DFT results

GGA-PBEsol run on Fe2BC3 (Fmm2), in the unit cell of Ru2BC3 finished: calculated bandgap energy = 0.00 eV
GGA-PBEsol run on Y2SeO6 (I-42m), on the lattice of Y2SO6 finished: calculated bandgap energy = 3.94 eV
r²SCAN run on Ga4AlInN6 (R3) finished: calculated bandgap energy = 2.16 eV
HSE run on ZrPtSi (Pnma) finished: calculated bandgap energy = 0.00 eV
HSE run on PuCu2Si2 (I4/mmm) finished: calculated bandgap energy = 0.00 eV
HSE run on MnNi3Co (I4mm) finished: calculated bandgap energy = 0.00 eV
GW (G0W0@HSE06) run on antipolar orthorhombic ZrO2, (001)-plane biaxial strain: +0.8% finished: calculated bandgap energy = 5.66 eV; vs lab value: unstrained ZrO2 (phase not stated): band gap = 5.8 eV
PBEsol+D3(BJ) run on Sr2Bi2O2Se3 (C2/m) finished: calculated bandgap energy = 1.21 eV